Cd2SSe in Pmmn, (100) surface, 3.9 Å film | HSE06 (remark: doubtful: it includes the strain energy of another functional's geometry) | surface energy: 0.36 J/m²